## ruthenium nickel silicide (Ru<sub>2</sub>Ni<sub>3</sub>Si<sub>5</sub>) (Cmmm)
MACE-MPA-0 (machine-learned potential) results
Γ-point frequency of the computational cell's topmost phonon branch: 332.5 1/cm

## PbAgSeF (P4/nmm), (101) slab, 11.2 Å thick film
HSE06 results
mean NN distance: 2.577 Å
film thickness measured between the outermost atomic centers: 10.98 Å
minimum interatomic distance: 2.310 Å